Computed values

formula & case & method & remark & hole effective mass (harmonic mean over directions) [m0] \\
\hline
moschelite (mercury(I) iodide) & +1.5% uniaxial strain along [100] & BLYP+D3(BJ) & doubtful: the gap is so narrow that the bands may be inverted & 0.357 \\